Computed values

rev-vdW-DF2 predicts that CCHCHCHC(C)CHC adsorbed on Ru(0001) with a precoverage of 2.0 CN nm⁻² (1.02 nm² cell) has a net Bader charge of the adsorbate of -1.38 e, an adsorption-induced work function shift Δφ of -0.67 eV and a top harmonic vibrational frequency of the adsorbed species of 3065 1/cm.

rev-vdW-DF2 gives adsorbed MoO2Br2 on Mo(110) with preadsorbed H at 5.3 atoms/nm² (1.12 nm² cell) (remark: it may split as it lands) a net Bader charge of the adsorbate of -2.26 e, an adsorption-induced work function shift Δφ of -0.31 eV and a top harmonic vibrational frequency of the adsorbed species of 517 1/cm.